DFT results

DFT-r2SCAN predicts that O-vacancy defect in a-In-Ga-Zn-O of metal composition In:Ga:Zn = 1:1:2 (atomic) (162-atom supercell, sample 7) (remark: a learned potential made the glass; not checked against measurements; the RPA puts such levels lower in energy) has an E$_c$ − E(+2/0), lowest-energy site for each charge state of -0.26 eV.
ωB97M-V//ωB97X-D3(BJ) gives the gas-phase dissociative electron attachment e⁻ + RuCp(dmpd) → Ru(dmpd) + Cp⁻ (dmpd: 2,4-dimethylpentadienyl) (remark: not checked against measurements) a minimum energy thermochemically required for the reaction at 0 K of 3.56 eV.
PBE0-D3(BJ)/SMD//B3LYP-D4 with no outer waters and a literature proton hydration energy predicts that the acid dissociation [Ni(C$_3$H$_2$O$_4$)(H$_2$O)$_4$] ⇌ [Ni(C$_3$H$_2$O$_4$)(OH)(H$_2$O)$_3$]⁻ + H⁺ in water (ligand, in any protonation state: malonate) (remark: the same calculation in ωB97M-V/SMD missed its lab check; the method's mean absolute error on like measurements is 4.1 log units) has an acid dissociation exponent at 25 °C of 15.4.
ωB97M-V//ωB97X-D3(BJ) gives the gas-phase fragmentation pathway [LiF]⁺ → [F]⁺ + Li (remark: not checked against measurements) an energy change on dissociation at 0 K of 12.35 eV.
DD-PBE0 predicts that H_i in amorphous InGaZnO$_4$ with a low mass density of 4.75 g/cm³ (168-atom supercell, sample 2) (remark: a learned potential made the glass; the activation energy is too high, to judge by measurements) has a long-range E$_m$ from the lowest-energy site in the +1 charge state of 1.78 eV.
transition-state theory on rev-vdW-DF2//r2SCAN+rVV10 predicts that the reaction [C2H3O2]H* + HfCl4 → [C2H3O2]HfCl3* + HCl at a full inhibitor layer of acetic acid (bound by AcOH + OH* → C2H3O2* + H2O; 3.9 per nm²) on amorphous Ta2O5 with 4.7 OH per nm² (1.27 nm² cell, gas at 10 Pa) (remark: not checked against measurements; an unconfirmed saddle; one patch of a glass that a learned potential made; the slab has a lower form; with estimated vibrations) has a k$_B$ T² d ln k/dT for the reaction from the adsorbed state at 250 °C of 1.26 eV, a log10[k(250 °C)/s⁻¹] for the adsorbed precursor state reacting of 1.0, a lg(k$_{rev}$/s⁻¹), T = 250 °C of 9.6 and a log10 of the reactive sticking coefficient at 250 °C of -1.2.
PBEsol on r2SCAN geometries gives Mo_i in amorphous La$_2$O$_3$ (+2 charge state, Fermi level at the middle of the gap, averaged over supercells using the most stable site in each) (remark: not checked against measurements; a learned potential made the glass; charge or spin leaves the guest in some cells; the glass settled further in some cells; this method may prefer other sites) a formation energy in the Mo-rich limit (bulk Mo reference) of 1.94 eV and an E$_{sol}$ vs. isolated Mo atom of -5.18 eV.
RPBE gives cubic molybdenum (Im$\bar{3}$m, cubic) (under uniaxial tension along [110], all other stress components relaxed) (remark: past the first instability in r2SCAN) a true tensile stress at 22.5% strain of 37.1 GPa, a true tensile stress at 25% strain of 38.3 GPa, a true tensile stress at 27.5% strain of 39.1 GPa, a true tensile stress at 30% strain of 39.4 GPa, a true tensile stress at 32.5% strain of 39.4 GPa and a true tensile stress at 35% strain of 39.0 GPa.